Calculated properties

strontium oxide chloride (Sr<sub>4</sub>OCl<sub>6</sub>) (space group No. 186), neutral chlorine monovacancy (4-fold site), 44-atom supercell, elemental reference states
functional: DFT-LDA
remark: doubtful: it includes the strain energy of another functional's geometry
formation energy: 5.48 eV

Lu<sub>5</sub>Sn<sub>3</sub>O (space group No. 69), neutral oxygen monovacancy, 36-atom supercell, elemental reference states
functional: r2SCAN meta-GGA
formation energy: 6.66 eV

CsSnF2Br (space group Cm), neutral Sn vacancy, 35-atom cell, from the pure elements
functional: HSE06 hybrid DFT
remark: doubtful: it includes the strain energy of another functional's geometry
formation energy: 0.37 eV

KAs (space group P212121), neutral K vacancy (5-fold site), 32-atom cell, K-rich
functional: DFT-LDA
remark: doubtful: it includes the strain energy of another functional's geometry
formation energy: 1.71 eV

HfTi<sub>2</sub>N<sub>3</sub> (space group No. 129), neutral titanium antisite on the hafnium site, 48-atom supercell, elemental reference states
functional: MS1
remark: doubtful: it includes the strain energy of another functional's geometry
formation energy: -0.14 eV

Ge<sub>6</sub>C (space group No. 160), neutral carbon monovacancy (site 1 of 2), supercell of 42 atoms, under carbon-rich conditions
functional: r2SCAN meta-GGA
formation energy: -1.68 eV

Ta<sub>3</sub>In (space group No. 223), neutral tantalum antisite on the indium site, supercell of 32 atoms, under tantalum-rich conditions
functional: GGA-PBEsol
formation energy: -0.81 eV

InAu<sub>2</sub>Sb (space group No. 187), neutral indium antisite on the antimony site, 32-atom supercell, elemental reference states
functional: GGA-PBEsol
remark: doubtful
formation energy: -0.50 eV